First-principles data

## Ag2ZnSnS4 (space group Pc), -0.75% biaxial strain in the (001) plane
GGA-PBEsol results
volume: 22.1 Å3/atom